Within MS1, rhombohedral Ga4Bi3SbS8 [R-3m] (remark: doubtful: it includes the strain energy of another functional's geometry) is found to have an E_mix (ref. GaBiS2 and GaSbS2, both R-3m) of 2.007 meV atom⁻¹.